Computed values

| crystal | symmetry | case | theory | mean outward relaxation of the nearest neighbours around the defect [Å] | maximum atomic displacement in the host lattice [Å] |
|---|---|---|---|---|---|
| monoclinic ordered TiSi0.625Ge0.375 | P2/m | point defect V_Si^× (site 4 of 4), 32-atom cell | GGA-PBEsol | -0.028 | 0.137 |
| CuPt-ordered In0.5Ga0.5Sb | - | point defect Sb_Ga^×, 28-atom cell | GGA-PBEsol | 0.240 | 0.303 |
| chalcopyrite copper indium diselenide | I-42d | point defect V_In^×, 32-atom cell | GGA-PBEsol | -0.202 | 0.217 |
| trigonal ordered Mg0.25Cd0.5Zn0.25S | P3m1 | point defect V_Cd^× (site 1 of 2), 32-atom cell | r²SCAN | -0.135 | 0.188 |
| orthorhombic Al6NbTi | Cmmm | point defect Al_Ti^×, 32-atom cell | GGA-PBEsol | 0.036 | 0.046 |
| cubic ordered Sn0.125Ge0.875 | P-43m | point defect V_Sn^×, 32-atom cell | GGA-PBE | -0.424 | 0.424 |
| trigonal CN2Ti3 | P-3m1 | point defect V_Ti^× (next to 3 C and 3 N), 24-atom cell | GGA-PBE | 0.068 | 0.096 |
| trigonal ordered Cd0.5Zn0.5Te | P3m1 | point defect Zn_Te^× (next to 1 Cd and 3 Zn), 36-atom cell | GGA-PBE | 0.086 | 0.607 |
| alpha-LiAlO2 | R-3m | neutral O vacancy, 28-atom cell | DFT-LDA | 0.011 | 0.062 |
| monoclinic ordered Ga0.4Al0.6As0.2Sb0.8 | Cm | point defect V_Ga^× (next to 4 Sb), 30-atom cell | GGA-PBEsol | -0.390 | 0.455 |
| monoclinic GeN4SiSn | Cm | point defect V_Ge^× (6-fold site), 28-atom cell | GGA-PBE | 0.096 | 0.248 |
| rhombohedral Al4C5HfZr | R3m | point defect V_C^× (site 1 of 5), 33-atom cell | GGA-PBE | 0.138 | 0.166 |
| tetragonal bismuth oxyselenide | I4/mmm | point defect Se_Bi^×, 25-atom cell | GGA-PBE | 0.004 | 0.350 |
| orthorhombic HfNTi | Pmn21 | point defect Ti_Hf^×, 24-atom cell | GGA-PBE | -0.052 | 0.066 |
| trigonal MoN4TaW2 | P3m1 | point defect W_Mo^×, 32-atom cell | GGA-PBE | -0.017 | 0.018 |
| trigonal molybdenum sulfide selenide | P-3m1 | point defect S_Mo^× (next to 6 Se), 36-atom cell | r²SCAN+D3(BJ) | 0.117 | 0.214 |